Simulation summary

Rh6In3SbS4 [P2/m] was studied in HSE06 hybrid DFT, where its cell volume per atom equals 18 Å3/atom. monoclinic Ir7 Ni2 Rh3 W4 [#6] was studied in r2SCAN meta-GGA, where its bulk modulus B equals 341 GPa. The (10-1) surface plane of monoclinic N6 Zr5 [#12] was studied in r2SCAN meta-GGA, where its surface energy γ equals 1.3 J/m^2. Within r2SCAN meta-GGA, orthorhombic C2 K1 Sb1 [#71] is found to have a shear modulus G of 32 GPa and a Young's modulus of 78 GPa. Within r2SCAN meta-GGA, the (0001) surface plane of hexagonal Al2 C2 Nb3 [#187] is found to have a vacuum work function of 4.2 eV. The (100) surface plane of monoclinic Ag1 Ba15 O40 Re1 W7 [#8] was studied in r2SCAN meta-GGA, where its surface energy γ equals 0.6 J/m^2. monoclinic Ag1 Ba32 F16 O48 Y15 [#8] was studied in r2SCAN meta-GGA, where its density equals 5.51 g/cm3. wurtzite-derived zinc titanium nitride was studied in r2SCAN meta-GGA, where its net magnetization equals 0.0 Bohr magnetons per atom. Within r2SCAN meta-GGA, ScCoSi [P4/nmm] is found to have a bulk modulus B of 122 GPa. Within r2SCAN meta-GGA, rhombohedral Ir1 Si64 [#166] is found to have an E_surf for the lowest-energy termination of the most easily formed face of 1.18 J/m^2 and a work function Φ for the most stable facet and termination of 4.40 eV. monoclinic Ba1 O16 Sr7 Zn8 [#6] was studied in HSEsol, where its computed VBM–CBM gap equals 3.9 eV. Within r2SCAN meta-GGA, LaCo9Si4 [I4/mcm] is found to have a net magnetization of 0.7 Bohr magnetons per atom. hexagonal Ce5 Sn4 [#193] was studied in r2SCAN meta-GGA, where its computed VBM–CBM gap equals 0.0 eV. monoclinic Ba1 La1 Na1 O6 W1 [#4] was studied in r2SCAN+U, where its computed VBM–CBM gap equals 3.9 eV. Within r2SCAN meta-GGA, tetragonal Ba4 Nb11 O22 Rb2 [#139] is found to have an average surface energy γ_avg of the Wulff particle of 0.38 J/m^2, a Wulff area ratio A_{hkl}/A_total for the dominant form of 78 %, a flatness of the Wulff polyhedron of 7.29, an elongation of the equilibrium morphology of 1, a sphericity of the Wulff shape of 0.51 and an E_form (5 nm NP) of -2.700 eV atom⁻¹. The (201) surface plane of orthorhombic B1 Lu1 Mg2 O5 [#55] was studied in r2SCAN+rVV10, where its surface energy γ equals 1.2 J/m^2. Within HSE06 hybrid DFT, NdAlO3 [R-3c] (remark: 4f levels left out) is found to have a computed VBM–CBM gap of 5.7 eV. cubic O64 Ru1 Sn7 Zr24 [#215] was studied in HSE06 hybrid DFT, where its computed VBM–CBM gap equals 3.7 eV. tetragonal ZnV2O6 (zinc metavanadate) [#136] was studied in r2SCAN+rVV10, where its density equals 4.95 g/cm3 and its energy of cohesion equals 5.45 eV atom⁻¹. As measured, ZnV2O6 (C2) has a density of 4350 kg/m³. The (112) surface plane of orthorhombic Co2 Ni1 Sc2 Si1 [#63] was studied in RPBE, where its RPBE adsorption energy of N equals -1.24 eV. Within r2SCAN+U, PoO2 [Fm-3m] is found to have a density of 9.87 g/cm3. Experimentally, it has a density of 8.96 g/cm³. Within r2SCAN+rVV10, trigonal Ba5 Cs2 K2 O7 [#164] is found to have a bulk modulus B of 29 GPa. trigonal K1 Pt4 Y1 [#164] was studied in r2SCAN meta-GGA, where its E_surf for the lowest-energy termination of the most easily formed face equals 0.13 J/m^2 and its work function Φ for the most stable facet and termination equals 1.40 eV. Within r2SCAN meta-GGA, orthorhombic Al1 Ga1 Ni3 Si4 [#44] is found to have a ΔHf of -0.4 eV atom⁻¹. Within r2SCAN+rVV10, rhombohedral BaCN2 (barium cyanamide) [#166] is found to have a computed VBM–CBM gap of 1.9 eV. The (10-12) surface plane of hexagonal Ho7 Pt3 [#186] was studied in r2SCAN meta-GGA, where its surface energy γ equals 1.1 J/m^2. Within r2SCAN meta-GGA, cubic CuReO4 (copper(I) perrhenate) [#227] is found to have a formation energy ΔEcp relative to the most competing phases of 48 meV per atom. Within r2SCAN meta-GGA, Sc3Ti2B4C2H2 [R-3m] is found to have a cell volume per atom of 10 Å3/atom. orthorhombic K2 Te14 Zn13 [#35] was studied in r2SCAN+rVV10, where its density equals 5.33 g/cm3, its formation energy ΔEcp relative to the most competing phases equals 63 meV per atom, its energy of cohesion equals 2.58 eV atom⁻¹ and its DOS(EF) equals 0.11 per eV per atom. Within r2SCAN+rVV10, triclinic Bi1 K2 S1 Te1 [#2] is found to have a ΔHf of -0.9 eV atom⁻¹. YCuAl [P-62m] was studied in r2SCAN meta-GGA, where its rms group velocity of electrons at the Fermi energy equals 4.16 10⁵ m/s. orthorhombic Al1 Cs4 In3 P8 Si2 [#18] was studied in r2SCAN+rVV10, where its average surface energy γ_avg of the Wulff particle equals 0.54 J/m^2, its Wulff area ratio A_{hkl}/A_total for the dominant form equals 41 %, its flatness of the Wulff polyhedron equals 1.57, its elongation of the equilibrium morphology equals 1.03, its sphericity of the Wulff shape equals 0.90 and its E_form (5 nm NP) equals -0.429 eV atom⁻¹.